First-principles data

orthorhombic lanthanum indate by r²SCAN, Reuss's bound at 300 K => Reuss bulk modulus at 300 K by r2SCAN 152.0 GPa
silver indium telluride (AgInTe₂) in No. 115, (0 0 1)-oriented surface by r²SCAN+rVV10 => ionization energy 5.20 eV
BiLa₄Te₃ in No. 139 by r2SCAN => bulk modulus 56 GPa
NiBa₂Si₃(10-10) surface in No. 189, non-spin-polarized by r2SCAN => work function 3.09 eV
Sn16TeS31 in R3m by r2SCAN => electronic permittivity by r2SCAN 6.54
MoTi₇Ca₃₂N₃₂(1 -1 1) surface in No. 1 by PBEsol => surface energy 1.02 J/m2
β-NaFeO2-type magnesium tin nitride, silver interstitial (Agᵢ) by r2SCAN (remark: may include the filling of a band) => binding energy of one added Ag atom -4.55 eV
MoCd₇Hg₈Te₈S₈ in No. 1 by r²SCAN+rVV10 => energy of formation -0.31 eV/atom